{"compound": "WRu(101) surface", "space_group": "P4/mmm", "method": "r2SCAN", "surface energy per unit area [J/m^2]": 2.7}